{"formula": "chalcopyrite AgInSe2", "sg": "I-42d", "xc": "DFT-r2SCAN", "lattice thermal conductivity along the most conductive direction at 300 K (BTE, r2SCAN) [W m⁻¹ K⁻¹]": 0.85}
{"formula": "Sc3Se2S2", "sg": "C2/m", "xc": "linear response in r2SCAN", "electron-phonon coupling parameter λel-ph": 0.24}
{"formula": "Ta9VO25", "sg": "I-4", "xc": "DFT-r2SCAN", "static εr": 41.5}
{"formula": "CaMoO3", "sg": "Pnma", "xc": "r2SCAN+U, with HSE06's ε∞", "static εr": 23.1}
{"formula": "Y2IrGa", "sg": "P21/m", "xc": "isotropic Eliashberg theory in r2SCAN", "r2SCAN-based critical temperature within the isotropic Migdal–Eliashberg formalism [K]": 2.5}
{"formula": "Sc5Pt4Hg", "sg": "P4/mmm", "xc": "DFT-r2SCAN", "net spin moment [Bohr magnetons per atom]": 0.00}
{"formula": "Ba2MgSi2O7", "sg": "C2/c", "xc": "r2SCAN+rVV10", "heat of formation [eV atom⁻¹]": -3.27}
{"formula": "ZrOS", "sg": "P213", "xc": "r2SCAN+rVV10", "shear modulus G [GPa]": 59, "tensile modulus [GPa]": 157}
{"formula": "PbMn2O6", "sg": "P-31m", "xc": "r2SCAN+U", "net spin moment [Bohr magnetons per atom]": 0.00}
{"formula": "Mg2CdTe3", "sg": "Cc", "xc": "G0W0 with spin-orbit coupling", "calculated band gap [eV]": 3.02}
{"formula": "BeSnP2", "sg": "I-42d", "xc": "r2SCAN+rVV10", "density [g cm⁻³]": 3.99, "formation energy with respect to competing phases [meV/atom]": 0, "cohesive energy [eV atom⁻¹]": 3.91}
{"formula": "GeIrS", "sg": "P21/c", "xc": "DFT-r2SCAN", "density [g cm⁻³]": 9.90, "formation energy with respect to competing phases [meV/atom]": 17, "cohesive energy [eV atom⁻¹]": 5.17}
{"formula": "Ca4GeN4", "sg": "P21/c", "xc": "DFT-r2SCAN", "a-axis lattice thermal conductivity at 300 K (r2SCAN, phonon BTE) [W m⁻¹ K⁻¹]": 4.22, "b-axis lattice thermal conductivity at 300 K from the Boltzmann transport equation with r2SCAN [W m⁻¹ K⁻¹]": 3.38, "r2SCAN BTE lattice thermal conductivity along c at 300 K [W m⁻¹ K⁻¹]": 3.37, "κ-weighted median phonon MFP (r2SCAN, BTE, 300 K) [nm]": 35.2, "isotropic average of the lattice thermal conductivity tensor at 300 K without isotopic disorder (phonon Boltzmann equation, r2SCAN meta-GGA) [W m⁻¹ K⁻¹]": 3.73, "four-phonon (4ph) share of scattering among the phonons responsible for heat transport at 300 K from the Peierls–Boltzmann equation in r2SCAN [%]": 4.8}
{"formula": "ScTe", "sg": "P63/mmc", "xc": "r2SCAN+rVV10", "lowest Drude plasma frequency in any crystal direction [eV]": 1.77, "maximum plasma frequency over all directions [eV]": 2.56, "ħω_p,a [eV]": 2.56, "plasma frequency along the b axis [eV]": 2.56, "c-axis plasma frequency [eV]": 1.77, "rms Fermi velocity [10⁵ m/s]": 2.94}
{"formula": "Ba2MgAg3Bi4", "sg": "P-4m2", "xc": "r2SCAN+rVV10", "heat of formation [eV atom⁻¹]": -0.55}
{"formula": "Pb4RhSb3O13", "sg": "R3m", "xc": "DFT-r2SCAN", "lattice thermal conductivity along the most conductive direction at 300 K (BTE, r2SCAN) [W m⁻¹ K⁻¹]": 1.49}
{"formula": "TiB", "sg": "Pnma", "xc": "DFT-r2SCAN", "300 K resistivity of 8-nm-wide square nanowires from r2SCAN, corrected for spin-orbit interaction where applicable [uOhm cm]": 14.8, "Drude relaxation time at 300 K (r2SCAN, with any spin-orbit correction) [fs]": 15.5, "phonon-limited electrical resistivity at 77 K from the Ziman formula [uOhm cm]": 0.73, "plasma frequency ωp (r²SCAN, with any spin-orbit correction) [eV]": 4.48, "temperature coefficient of the phonon-limited resistivity at 300 K (r2SCAN, with any spin-orbit correction) [% per K]": 0.467, "resistivity along the most resistive direction divided by that along the least resistive (r²SCAN, any spin-orbit correction included)": 2.56}
{"formula": "HgAu2GeTe3Se", "sg": "Cm", "xc": "DFT-r2SCAN", "EPC constant λ at a p-type doping level of 0.05 holes/atom (r2SCAN)": 0.391, "logarithmic average phonon frequency ω_log at 0.05 holes per atom in r2SCAN [meV]": 4.3, "Tc (anisotropic, r2SCAN, 0.05 holes/atom) [K]": 0.2, "r2SCAN superconducting transition temperature at a doping of 0.05 holes per atom [K]": 0.1}
{"formula": "FeSi3", "sg": "P21/m", "xc": "DFT-r2SCAN", "min. mode Gruneisen parameter at Γ (wavenumbers over 50 cm⁻¹)": 0.24, "Gruneisen parameter of the highest-frequency Gamma-point phonon": 1.42, "slope of wavenumber versus pressure for the highest mode at the Brillouin zone centre [cm⁻¹ per GPa]": 4.67, "highest Γ-point phonon frequency without LO–TO splitting [cm-1]": 506, "Raman pressure coefficient ∂ω/∂p (highest-frequency Raman line) [cm⁻¹ per GPa]": 4.67, "bulk modulus from hydrostatic compression [GPa]": 154}
{"formula": "LaSc2O4", "sg": "Cmcm", "xc": "DFT-r2SCAN", "heat of formation [eV atom⁻¹]": -3.59}
{"formula": "Bi5Cu4S10", "sg": "C2/m", "case": "gap: HSE06", "xc": "Meep, on r2SCAN", "mask-induced best-focus difference between two pitches [nm]": 7.7, "contrast of the reticle's dense line/space pattern [%]": 94.6}
{"formula": "Rb2GeS3", "sg": "C2/m", "xc": "DFT-r2SCAN", "density [g cm⁻³]": 3.03, "formation energy with respect to competing phases [meV/atom]": -29, "cohesive energy [eV atom⁻¹]": 3.49}
{"formula": "Te2BrCl", "sg": "C2/m", "case": "(001) slab", "xc": "r2SCAN+rVV10", "ionisation energy [eV]": 6.76}
{"formula": "Er2Be2SiO7", "sg": "P-421m", "case": "(301) slab", "xc": "DFT-r2SCAN", "γ_surf [J/m^2]": 1.62}